Calculated properties

| crystal | symmetry | functional | D(E) averaged from about 0.2 eV below to about 0.2 eV above E_F [states/eV per atom] | mean Fermi velocity ⟨v_F⟩ [10⁵ m/s] |
|---|---|---|---|---|
| rhombohedral rhodium | R-3m | LDA (VWN) | 1.507 | 4.046 |